DFT results

ordered Zn0.4Mg0.6Te in I-4m2 / r2SCAN meta-GGA / density 4.415 g/cm^3 / average nearest-neighbour interatomic distance 2.719 angstrom / lattice constant a 4.457 angstrom / c lattice constant 31.88 angstrom / average distance from the Mg site to its 4 nearest neighbors 2.784 angstrom